DFT results

According to r²SCAN+rVV10, (C<sub>4</sub>H<sub>10</sub>O<sub>2</sub>N)Cl·H<sub>2</sub>O (P1, #1) has an average Bader charge of C of 0.59 e, an average Bader charge of H of 0.26 e, an average Bader charge of O of -1.21 e, an average Bader charge of N of -1.14 e and an average Bader charge of Cl of -0.77 e.
According to r2SCAN, AgIn2Ga (Amm2) has a 4d orbital population per Ag atom (occupied states) of 9.7, a band center ε_4d − E<sub>F</sub> of occupied Ag states of -5.50 eV, a 5s orbital population per In atom (occupied states) of 1.3, a band center ε_5s − E<sub>F</sub> of occupied In states of -4.88 eV, a 5p orbital population per In atom (occupied states) of 1.8 and a band center ε_5p − E<sub>F</sub> of occupied In states of -3.58 eV.
According to r2SCAN, AgBiPdS3 (P212121) has a 11 component of the elastic stiffness tensor in Voigt notation of 30.4 GPa, a 12 component of the elastic stiffness tensor in Voigt notation of 28.0 GPa, a 13 component of the elastic stiffness tensor in Voigt notation of 34.4 GPa, a 22 component of the elastic stiffness tensor in Voigt notation of 73.2 GPa, a 23 component of the elastic stiffness tensor in Voigt notation of 34.6 GPa and a 33 component of the elastic stiffness tensor in Voigt notation of 73.3 GPa.
At the r2SCAN level, CaHf<sub>15</sub>O<sub>31</sub> (P1, #1) shows a first-neighbor distance r(Hf–O) of 1.96 angstrom and a first-neighbor distance r(Ca–O) of 2.18 angstrom.
At the r2SCAN level, TiVIr<sub>2</sub> (P4/mmm, #123) shows a calculated E<sub>gap</sub> with SO coupling of 0.00 eV.
According to r2SCAN, CsNdNb<sub>2</sub>O<sub>7</sub> (P4/mmm, #123) has a bulk modulus B<sub>0</sub> of 83 GPa.
At the r²SCAN+rVV10 level, CrO2F2 (P21/c) shows a 46 component of the elastic stiffness tensor in Voigt notation of 0.1 GPa.
At the r²SCAN+rVV10 level, PdSiS<sub>3</sub> (C2/m, #12) shows a 46 component of the elastic stiffness tensor in Voigt notation of 2.0 GPa.
At the r2SCAN level, Pu<sub>2</sub>Rh<sub>3</sub>Al (R-3m, #166) shows a calculated E<sub>g</sub> of 0.00 eV.
According to r2SCAN, Zr<sub>3</sub>AuIn<sub>2</sub> (P4/mmm, #123) has a mean Bader atomic volume of zirconium of 17.2 Å3, a mean Bader atomic volume of gold of 24.3 Å3 and a mean Bader atomic volume of indium of 25.4 Å3.
According to r²SCAN+U+rVV10, TlMnPdCl<sub>6</sub> (P1, #1) has a valence band edge splitting ΔE<sub>v</sub> between spin channels of 0.11 eV and an E<sub>CBM</sub>(opposite spin) − E<sub>CBM</sub> of 1.20 eV.
At the r²SCAN+U level, Cs2Cu2NiF6 (C2/m) shows a calculated minimum vertical gap between the valence and conduction bands of 1.65 eV.
According to r2SCAN, Sr2PtZn3Sn4 (P-4m2) has a wavelength of the dip in R(λ) of 670 nm and a R at the reflectance dip of 46 %.
At the r²SCAN+rVV10 level, C5H4O2N2 (P21) shows a 2p orbital population per C atom (occupied states) of 2.5, a C 2p-band center vs. VBM (occupied states) of -5.29 eV, a 1s orbital population per H atom (occupied states) of 0.6, a H 1s-band center vs. VBM (occupied states) of -6.06 eV, a 2p orbital population per O atom (occupied states) of 4.6 and an O 2p-band center vs. VBM (occupied states) of -3.46 eV.
At the r²SCAN+U shifted to the HSE06 gap level, γ-MnO2 (C2/m) shows a zero-frequency electronic refractive index of 2.65, an optical permittivity ε<sub>opt</sub> of 7.02, a refractive index at 589 nm of 2.85, a double refraction at long wavelengths of 0.240, a double refraction for 589 nm light of 0.252 and a direct-transition absorption onset at α = 1 × 10⁴ cm⁻¹ of 2.75 eV. Measurements on MnO2 (phase not stated) find a refractive index of 2.25 (at 589 nm).
At the r2SCAN level, Na2Sr2TeO6 (C2/m) shows a 5s orbital population per Te atom (occupied states) of 0.7, a Te 5s-band center vs. VBM (occupied states) of -8.47 eV, a 5p orbital population per Te atom (occupied states) of 1.3, a Te 5p-band center vs. VBM (occupied states) of -4.45 eV, a 2p orbital population per O atom (occupied states) of 5.2 and an O 2p-band center vs. VBM (occupied states) of -1.56 eV.
At the r²SCAN+rVV10 level, Rb<sub>3</sub>SnS<sub>3</sub> (C2/m, #12) shows a first-neighbor distance r(Sn–S) of 2.40 angstrom and a first-neighbor distance r(Rb–S) of 3.22 angstrom.
At the HSE06 level, Sr4TaVO8 (Cmmm) shows a calculated minimum vertical gap between the valence and conduction bands of 2.77 eV and a calculated E<sub>gap</sub> with SO coupling of 2.67 eV.
At the r2SCAN level, Ca<sub>2</sub>Ga<sub>2</sub>Sn<sub>2</sub>O<sub>9</sub> (Pbcn, #60) shows a formation enthalpy of -2.38 eV/atom.
At the r2SCAN level, AcCmN<sub>2</sub> (R-3m, #166) shows an imaginary part of the dielectric constant due to interband transitions at 0.5 eV of 11, an imaginary part of the dielectric constant due to interband transitions at 0.75 eV of 7.8, an imaginary part of the dielectric constant due to interband transitions at 1 eV of 6.6, an imaginary part of the dielectric constant due to interband transitions at 1.25 eV of 6.3, an imaginary part of the dielectric constant due to interband transitions at 1.5 eV of 5.7 and an imaginary part of the dielectric constant due to interband transitions at 2 eV of 4.8.
At the r2SCAN level, Ru2ZnSb (Fm-3m) shows a bare Drude plasma energy of 6.21 eV, a lowest plasmon energy of 4.42 eV, a transparency bandwidth above the plasmon resonance of 0.00 eV, a solar absorptivity of the opaque material of 45 %, a fraction of daylight transmitted by a 10-nm-thick film of 23 % and a ⟨ε<sub>2</sub>^inter⟩ (800–2500 nm) of 6.6.
According to r2SCAN, MnNi<sub>5</sub>Si (P4/mmm, #123) has a bare Drude plasma energy of 4.71 eV, a minimum unscreened plasma energy over polarizations of 4.59 eV, a lowest plasmon energy of 12.65 eV, a quasi-static Q<sub>LSPR</sub> (−ε<sub>1</sub>/ε<sub>2</sub>) at 633 nm of 0.01, a solar absorptivity of the opaque material of 39 % and a fraction of daylight transmitted by a 10-nm-thick film of 18 %.
At the r2SCAN level, Th6RuSn2 (P-62m) shows an electric field gradient V<sub>zz</sub> at Ru of 6.93 ×10²¹ V/m², an electric field gradient asymmetry η at the ruthenium nucleus of 0.00, a modulus of the ruthenium nuclear quadrupole coupling e²Qq/h of 77.0 MHz, a highest-frequency Ru NQR line of 23.1 MHz, an electric field gradient V<sub>zz</sub> at Sn of 4.11 ×10²¹ V/m² and an electric field gradient asymmetry η at the tin nucleus of 0.00.
At the HSE06 level, AlTa4Te6Se2 (Imm2) shows a calculated minimum vertical gap between the valence and conduction bands of 0.64 eV.
At the r2SCAN level, TiCd (P4/nmm, #129) shows a bare Drude plasma energy of 4.24 eV, a minimum unscreened plasma energy over polarizations of 3.68 eV, a lowest plasmon energy of 11.62 eV, a solar absorptivity of the opaque material of 40 %, a fraction of daylight transmitted by a 10-nm-thick film of 17 % and an energy width ΔE of the hyperbolic window of 0.00 eV.
At the r2SCAN level, Cs<sub>3</sub>K<sub>3</sub>MgF<sub>8</sub> (R-3m, #166) shows an electron density-of-states effective mass of 0.72 m_e, an effective density of states for electrons at room temperature of 1.5e+19 per cm³, an energy of the next conduction band above the lowest one of 1.56 eV, a hole effective mass m<sub>p</sub>* of 5.0 m_e, a valence band DOS mass of 10 m_e and a N<sub>v</sub> at room temperature of 8.2e+20 per cm³.
At the r2SCAN level, Co<sub>5</sub>Ni (Cmmm, #65) shows a density of states at the Fermi level of 0.83 per eV per atom.
According to r²SCAN+U, In2UCl6 (P21/c, monoclinic) has an effective hole mass parallel to a of 10 m_e, a hole effective mass perpendicular to the ab plane of 42 m_e and a hole effective mass along the b axis of 43 m_e.
According to r²SCAN+U, ZnMoF6 (P-31c) has a volumetric mass density of 4.45 g/cm^3.
According to r2SCAN, LaNiIrGa<sub>2</sub> (I-4m2, #119) has a R(450 nm) of 48 %, a R(550 nm) of 49 %, a R(633 nm) of 56 % and a R(650 nm) of 57 %.
At the r2SCAN level, ScPd4In (C2/m) shows an imaginary part of the dielectric constant due to interband transitions at 3 eV of 13 and an imaginary part of the dielectric constant due to interband transitions at 5 eV of 6.4.
According to r²SCAN shifted to the HSE06 gap, Ca<sub>5</sub>NpN<sub>5</sub> (C2/m, #12) has a calculated blueshift of the absorption onset from the bandgap of 0.09 eV, a direct-transition absorption onset at α = 10 × 10⁴ cm⁻¹ of 1.87 eV, an α at 589 nm (direct transitions only) of 6.8 per μm and an ideal PCE at 0.5 μm absorber thickness (direct transitions only) of 24.9 %.